Computed values

crystal, symmetry, method, effective mass of electrons in the (001) plane [mₑ], electron effective mass along c [mₑ]
SrRh2O6, P-31m, r²SCAN, 3.1, 2.8